formula & symmetry & system & functional & remark & result \\
\hline
černýite (Cu$_2$CdSnS$_4$) & - & erbium replacing tin, 1 in 4 & DFT-HSE06 & doubtful & total magnetization of the cell 2.75 Bohr magnetons; highest spin moment of any atom 2.976 Bohr magnetons \\
zinc-blende AlAs & F-43m & Li substituting for Al, 1 in 16 & r2SCANh & doubtful & total magnetization of the cell 0.249 Bohr magnetons; highest spin moment of any atom 0.020 Bohr magnetons \\
hexagonal strontium aluminum oxide (SrAl$_2$O$_4$) & P6$_3$, no. 173 & nitrogen replacing oxygen (site 2 of 4), 1 in 24 & vdW-DF-cx & - & total magnetization of the cell 1 Bohr magnetons; highest spin moment of any atom 0.839 Bohr magnetons \\
alpha-Li$_2$O & - & molybdenum replacing lithium, 1 in 32 & DFT-PBEsol & - & total magnetization of the cell 5 Bohr magnetons \\
NbVO5 & Pnma & In substituting for V, 1 in 4 & r2SCAN+rVV10 & doubtful: the moment doesn't fit the electron count, so bands are partly filled on this k-mesh & total magnetization of the cell 1.5 Bohr magnetons; highest spin moment of any atom 0.551 Bohr magnetons \\
tetragonal barium scandium tantalum oxide (Ba$_2$ScTaO$_6$) & P4/mmm, no. 123 & neutral missing barium atom, 30-atom cell & DFT-PBEsol & doubtful & total magnetization of the cell 0.311 Bohr magnetons; highest spin moment of any atom 0.048 Bohr magnetons \\
rhombohedral potassium scandium indium bromide (KScIn$_2$Br$_6$) & R3, no. 146 & neutral missing indium atom (site 1 of 2), 30-atom cell & DFT (LDA) & doubtful & total magnetization of the cell 0.002 Bohr magnetons; highest spin moment of any atom 0.001 Bohr magnetons \\
CuI & P-3m1 & S substituting for I, 1 in 18 & rVV10 & doubtful & total magnetization of the cell 0.496 Bohr magnetons; highest spin moment of any atom 0.053 Bohr magnetons \\
tetragonal calcium bismuth oxide (CaBi$_2$O$_6$) & P4$_2$/mnm, no. 136 & neutral missing bismuth atom, 36-atom cell & DFT-PBEsol & doubtful: the cell isn't fully relaxed & total magnetization of the cell 5 Bohr magnetons; highest spin moment of any atom 0.835 Bohr magnetons \\
skippenite (Bi2Se2Te) & R-3m & Ru substituting for Bi, 1 in 14 & rVV10 & doubtful: the moment doesn't fit the electron count, so bands are partly filled on this k-mesh & total magnetization of the cell 0.750 Bohr magnetons; highest spin moment of any atom 0.413 Bohr magnetons \\
tetragonal silver gallium telluride (AgGaTe$_2$) & I-42d, no. 122 & nickel replacing silver, 1 in 8 & HSEsol & - & total magnetization of the cell 1 Bohr magnetons; highest spin moment of any atom 0.916 Bohr magnetons \\
cubic copper gallium chromium sulfide (CuGaCr$_4$S$_8$) & F-43m, no. 216 & neutral chromium self-interstitial, 28-atom cell & BEEF-vdW & not the ground state; doubtful: the moment doesn't fit the electron count, so bands are partly filled on this k-mesh & total magnetization of the cell 28.23 Bohr magnetons; highest spin moment of any atom 3.514 Bohr magnetons \\